Calculated properties

trigonal Ga<sub>4</sub>TeSe<sub>2</sub>S (P3m1, no. 156), 12% unlike-species pairs, P3m1 ordering / DFT-LDA (remark: doubtful: it includes the strain energy of another functional's geometry) / total energy minus that of the P3m1 configuration in which 0% of pairs are unlike 0.671 meV per atom